DFT results

monoclinic hafnium oxide, defect pair of a C-on-O substitution and a Nb-on-Hf substitution, q = +3, 3-fold coordinated O site, host O–Hf bond lengths 2.04–2.14 Å by r²SCAN (remark: such values missed their lab check) → O 1s EB(defective) − EB(pristine) in the initial-state picture for an atom 3.4 Å from the defect centre 0.51 eV, O 1s EB(defective) − EB(pristine) in the initial-state picture for an atom 3.8 Å from the defect centre 0.56 eV, O 1s EB(defective) − EB(pristine) in the initial-state picture for an atom 3.9 Å from the defect centre 0.45 eV, initial-state ΔEB(O 1s), defective minus perfect crystal, for a single atom 4.1 Å from the defect centre (lower signed value of 2 site types there) 0.66 eV, initial-state ΔEB(O 1s) w.r.t. perfect crystal (one atom at r = 4.1 Å from defect center, higher-valued of 2 site types at this r) 0.88 eV